Simulation summary

| crystal | space group | theory | bulk modulus [GPa] |
|---|---|---|---|
| Y5Ru4Pt | P4/mmm | DFT-r2SCAN | 120 |
| Ti3Al4C6 | R-3m, rhombohedral | DFT-r2SCAN | 208 |
| Y2TiIr3Si4 | P-4m2 | DFT-r2SCAN | 168 |
| MnZrSe3 | P21/m, monoclinic | r2SCAN+rVV10 | 49 |
| RhIr4Ga5 | P4/mmm, tetragonal | DFT-r2SCAN | 240 |
| Ca2Pd3AuGa4 | P-4m2, tetragonal | DFT-r2SCAN | 89 |
| Sc2Pd9Zn | P4/mmm, tetragonal | DFT-r2SCAN | 162 |
| Mg2PtGe | P21/m, monoclinic | DFT-r2SCAN | 80 |
| BaPtSi2 | Pmmn | DFT-r2SCAN | 74 |
| strontium manganese diphosphate (SrMnP2O7) | P21/c, monoclinic | r2SCAN+U | 68 |
| Ba2Ga2Ge2P | C2/m, monoclinic | DFT-r2SCAN | 45 |
| TaCoNiIr | Pmmm, orthorhombic | DFT-r2SCAN | 268 |
| Hf2MnPt9 | P4/mmm, tetragonal | DFT-r2SCAN | 240 |
| CrTiO4 | P21/c | r2SCAN+U | 242 |
| CuCr4GeS8 | F-43m, cubic | DFT-r2SCAN | 85 |
| AgIrS2 | R-3m, rhombohedral | DFT-r2SCAN | 109 |
| Sc3ZrSn2 | P-4m2, tetragonal | DFT-r2SCAN | 78 |
| YSe2S | Cmcm, orthorhombic | r2SCAN+rVV10 | 60 |
| Ni3Zn2Ga2 | R-3m | DFT-r2SCAN | 144 |
| Sr2MnS3 | Pnma, orthorhombic | DFT-r2SCAN | 51 |
| Ca10Ge6F | I-42m | DFT-r2SCAN | 44 |
| (NH4)2C2O4·H2O | P21212, orthorhombic | r2SCAN+rVV10 | 31 |
| HgCdOSe | Pca21, orthorhombic | DFT-r2SCAN | 61 |
| BaCaMg2Ni | P4/mmm, tetragonal | DFT-r2SCAN | 30 |